First-principles data

According to HSE06, Cu2C2N3H2Cl2 (Imma) has a calculated band-gap energy of 1.4 eV. At the HSE06 level, RbHfH2Cl8 (P-1) shows a calculated band-gap energy of 1.9 eV. According to r2SCAN+rVV10, C10H8N2O4S (P-1) has a N 2p PDOS per atom integrated over occupied states of 2.7, a nitrogen 2p band centre (filled states only, valence band top at zero) of -6.81 eV, a S 3p PDOS per atom integrated over occupied states of 3.7 and a sulfur 3p band centre (filled states only, valence band top at zero) of -3.33 eV. According to r2SCAN+rVV10, Ba2NpSnS6 (P21/c) has a principal component of the electric field gradient at the barium site of -4.32 ×10²¹ V/m², a (Vxx − Vyy)/Vzz at the Ba site of 0.85, an absolute value of the nuclear quadrupole coupling constant of barium of 24.6 MHz, a highest NQR transition frequency for Ba of 13.7 MHz, a principal component of the electric field gradient at the tin site of 1.05 ×10²¹ V/m² and a (Vxx − Vyy)/Vzz at the Sn site of 0.96. According to r2SCAN, Mn4Pd5Pt (C2/m) has an elastic modulus c44 of 92.6 GPa, an elastic modulus c55 of 50.4 GPa, an elastic modulus c66 of 83.9 GPa, an elastic modulus c15 of 24.2 GPa, an elastic modulus c25 of 13.8 GPa and an elastic modulus c35 of -26.2 GPa. At the r2SCAN level, ScMgZnGa (F-43m) shows a dNN(Mg–Zn) of 2.85 Å, a dNN(Sc–Ga) of 2.85 Å and a dNN(Sc–Zn) of 2.85 Å. According to r2SCAN, DyCo12B6 (R-3m) (remark: 4f moments left out) has a relative change in magnetic moment per unit volumetric strain, (dM/M)/(dV/V) of 1.69 and a bulk modulus B of 221 GPa. According to r2SCAN, TiCu5Sn2 (P4/mmm) has a bulk modulus of 129 GPa. According to r2SCAN, SrBePF (P4/nmm) has a VB1–VB2 splitting of 0.00 eV. At the r2SCAN level, La6Mg2FeCo (R3m) shows a volume-normalised absorption cross-section of a small spherical particle in water over 400–700 nm of 20 μm²/μm³ and a volume-normalised absorption cross-section of a small spherical particle in water over 700–1350 nm of 6.2 μm²/μm³. At the r2SCAN level, Zr2TaNi (P4/mmm) shows a (ρλ)_max (worst transport axis) of 16.8 ×10⁻¹⁶ Ω m². At the r2SCAN level, KSb2O4(PO4) (C2/c) shows a bulk-to-shear modulus ratio of 1.58, a vl of 5.93 km s⁻¹, a transverse elastic wave velocity vt of 3.47 km s⁻¹, an average speed of sound of 3.85 km s⁻¹, a Debye temperature (ΘD) of 479 K and a minimum lattice thermal conductivity of 1.2 W/(m·K).